With PET-OMAD-S (machine-learned potential), we obtain for La3Pd2Au3 in Cmcm (remark: without LO-TO splitting) a top optical phonon of 147 cm⁻¹. With DFT (r2SCAN), we obtain for the (101̄0) surface of Ti₅Zr in P6̄2m (17.7 Å film) a work function of 3.22 eV. With hybrid DFT (HSE06), we obtain for a neutral Al-on-Fe antisite in LuFe4Al8 in I4/mmm (26-atom cell) a density of states within about 0.4 eV of the Fermi level of 0.299 states/eV per atom, a spin polarisation near the Fermi level of -26.84 %, a net spin moment of the cell of 14.73 μB and a largest spin moment on one atom of 2.615 μB. With DFT-PBEsol, we obtain for a neutral iron monovacancy (VFe) in FeMnSi₂ in P4/mmm (32-atom cell, from the pure elements) a defect formation energy of 2.04 eV. Calculations on S substituting for As (site 4 of 6) in InAl4BAs6 in P3m1 (1 in 24) with DFT (r2SCAN) (remark: doubtful) yield a substitution energy of 0.22 eV. With DFT (r2SCAN), we obtain for a neutral zinc monovacancy (VZn) (next to 8 Rh, 1 Sb and 5 Zn) in Zn₃Rh₄Sb in I4/mmm (32-atom cell, from the pure elements) a defect formation energy of 2.12 eV. With mTASK, we obtain for a neutral Tl vacancy in TlPdF3 in Pm-3m (40-atom cell) a density of states within about 0.4 eV of the Fermi level of 0.243 states/eV per atom. With DFT-PBEsol, we obtain for Ti2TaNbAl11Hg in P4/mmm a density of states within about 0.4 eV of the Fermi level of 0.427 states/eV per atom. With r2SCAN+SOC, we obtain for the (100) surface of ZrNb2VN4 in Imm2 (4.5 Å film) a density of states within about 0.2 eV of the Fermi level of 0.736 states/eV per atom. With DFT-PBEsol, we obtain for MoW₂Ta in F4̄3m (remark: without LO-TO splitting) a top optical phonon of 231 cm⁻¹. With r2SCAN+D3(BJ), we obtain for an atomically thin sheet of Te₂As₂Se in R3̄m (1 layer) an energy of formation of 0.02 eV per atom. With PBEsol+DMFT, we obtain for Nb2CrB2 in P4/mbm a largest lasting moment of a d shell in the paramagnet of 0.141 μB, a largest instantaneous moment of a d shell of 1.838 μB and a mass enhancement of the quasiparticles of 1.166.